Computed values

Task: estimate the r2SCAN result for neutral V_N in TiHfCN (R3m) (28-atom cell, from the pure elements).
Answer: defect formation energy 3.27 eV

Task: estimate the PET-OMat-S (machine-learned potential) result for neutral V_Bi in Na6TlBi (R-3m) (32-atom cell, from the pure elements).
Answer: defect formation energy 1.59 eV

Task: estimate the SevenNet-0 (machine-learned potential) result for a neutral Al-on-In antisite in Al3InPAs3 (Pm) (32-atom cell, from the pure elements).
Answer: defect formation energy -0.66 eV

Task: estimate the PBEsol result for neutral V_Ga in corundum-type Ga2O3 (40-atom cell, Ga-rich).
Answer: defect formation energy 9.35 eV